Calculations on ZnEt2 adsorbed on clean InAs(110) (molecular adsorption, coverage 0.64 nm⁻²) with r2SCAN+rVV10 yield a shortest bond from adsorbate Zn to surface As of 2.89 Å and a largest change in Zn-C bond length on adsorption of 0.063 Å.